| Formula | Space group | Method | Remark | net magnetic moment μ [Bohr magnetons per atom] |
|---|---|---|---|---|
| CsNa₂NbSe₄ | I4̄2m | DFT (PBE) | - | 0.0 |
| Na₆MgSeS₃ | P6₃mc | r2SCAN meta-GGA | - | 0.0 |
| NaAgAl2S4 | I-4 | r2SCAN meta-GGA | - | 0.0 |
| KPuO₂(CO₃) | P6₃/mmc | r2SCAN meta-GGA | - | 0.0 |
| RbCo₂GeO₆ | P312 | r²SCAN+rVV10 | the magnetic order is undecided | 0.0 |
| SmAg4In3 | Im-3m | r2SCAN meta-GGA | 4f moments left out | 0.0 |
| Hg₂SiO₄ | I4̄2d | HSE06 hybrid DFT | - | 0.0 |
| InTh2Te6 | Immm | r²SCAN+rVV10 | - | 0.0 |
| CsFe(SeO₄)₂ | C2/m | r²SCAN+U | - | 0.0 |
| Cs₂KBiF₆ | Fm3̄m | HSE06 hybrid DFT | - | 0.0 |
| CaCu₂In | R3̄m | r2SCAN meta-GGA | - | 0.0 |
| Cs₆TeI₂ | Fm3̄m | DFT (PBE) | - | 0.0 |
| DyAu₆In | Pmmn | DFT (PBE) | 4f moments left out | 0.0 |
| BaV₂O₄ | P2₁/m | r2SCAN meta-GGA | - | 0.0 |
| NbS₂I₂ | C2/m | HSEsol | - | 0.0 |
| Cs₃Sn₃SiCl₁₃ | Pm | HSEsol | - | 0.0 |